LAK on r2SCAN geometries run on InGaZnO4 (amorphous, low density, 5.24 g/cm³), O atom (bonded to 2 In and 2 Zn at 2.02 to 2.15 Å), defect-free, quenched sample 5 (remark: such values missed their lab check; a learned potential made the glass) finished: electric quadrupole coupling constant C_Q of the O-17 nucleus = 1.34 MHz